Crystal & Case & Method & Remark & Shortest hydrogen bond (O-H···O, from the surface's H to the acceptor) [Å] & Largest change in O-H bond length on adsorption [Å] & Largest change in C-O bond length on adsorption [Å] \\
\hline
phenol adsorbed on amorphous SiO2 with 4.1 OH per nm² & 0.69 intact molecules per nm² & r2SCAN+rVV10 & one small patch, and a learned potential made the glass; the surface is metastable, as it has a lower form & 1.65 & 0.014 & 0.013 \\